Computed values

crystal & space group & system & method & remark & highest-frequency Γ mode without LO–TO splitting [cm-1] \\
\hline
AlCu & P-6m2, no. 187 & biaxial ε∥ = +2.4%, (0001) plane & EAM (force field) & doubtful: it relaxed to a cell whose proportions differ from the given one's by over 8%; without LO-TO splitting & 294 \\